Simulation summary

According to DLPNO-CCSD(T)/CBS//B3LYP-D4 plus ωB97M-V/SMD solvation with no outer waters, [TaF5(H2O)2](aq) + F⁻(aq) ⇌ [TaF6]⁻(aq) + 2 H2O (remark: the same calculation in ωB97M-V/SMD missed its lab check; the method's mean absolute error on like measurements is 9.5 log units) has a log₁₀ K_bind (25 °C) of 32.1.
At the PBE0-D3(BJ)/SMD//B3LYP-D4 with no outer waters level, the aqueous equilibrium [Ru(H2O)6]³⁺ + C3H3NS ⇌ [Ru(C3H3NS)(H2O)5]³⁺ + H2O (ligand, in any protonation state: thiazole) (remark: the same calculation in ωB97M-V/SMD missed its lab check; the method's mean absolute error on like measurements is 8.8 log units) shows a log₁₀ K_bind (25 °C) of 8.0.